DFT results

A neutral In antisite on the Co site (In_Co) in intermetallic Sc3CoIn2 (No. 123) (supercell size: 24 atoms, reference: pure elements) was studied in r²SCAN (remark: doubtful), where its energy of formation equals 0.49 eV.
The (001) surface of YGeBi (Cmcm) (12.4 Å film) was studied in r²SCAN, where its surface energy equals 0.64 J/m^2.
Within r²SCAN, a neutral N interstitial in Fe4CoPd2Ni (P4/mmm) (32-atom cell) is found to have a displacement d_max of the most displaced host atom of 0.253 Å.
Within AM05, a neutral Sc-on-Ti antisite in ScCoTiSi2 (C2/m) (30-atom cell) is found to have a DOS within ~0.4 eV of EF of 0.667 states/eV per atom.